| Formula | Symmetry | Case | Theory | Remark | Result |
|---|---|---|---|---|---|
| Y2Fe2BC | Imma | - | GGA-PBEsol | - | volume 15 Å³ per atom |
| Ti<sub>2</sub>FeIr<sub>2</sub>PdAl<sub>2</sub> | P-4m2, tetragonal | biaxial ε<sub>∥</sub> = -2%, (001) plane | GGA-PBEsol | without LO-TO splitting | highest zone-center phonon frequency 366 cm⁻¹ |
| VB<sub>2</sub> (vanadium diboride) | P6<sub>3</sub>/mmc, hexagonal | - | r²SCAN | - | density of states within about 0.4 eV of the Fermi level 0.210 states/eV per atom |
| FeRhCoSi | F-43m, cubic | under uniaxial strain of +2% in the [001] direction, other dimensions fixed | HSE | without LO-TO splitting | highest zone-center phonon frequency 277 cm⁻¹ |